DFT results

tetragonal ZrWC₂ [P4/mmm], using the ZrTaC₂ cell parameters
functional: r²SCAN
bulk modulus B0: 252 GPa

cubic ordered In₀.₇₅Ga₀.₂₅N [P4̄3m]
functional: GGA-PBEsol
bulk modulus B0: 145 GPa

trigonal ordered In₀.₅Ga₀.₅P [P3m1]
functional: PET-OMat-S (machine-learned potential)
bulk modulus B0: 66 GPa

tetragonal MgCl₂ [P4̄m2]
functional: r2SCAN+D4
bulk modulus B0: 15 GPa